DFT results

We ran hybrid DFT (HSE06) on Ru on In's site in InAl3P4 (space group P-43m) (an ordered alloy) and found that its distance from the Ru atom to its nearest neighbour, P (charge -2) is 2.36 Å and its displacement of the Ru atom from the lattice site (charge -2) is 0.00 Å.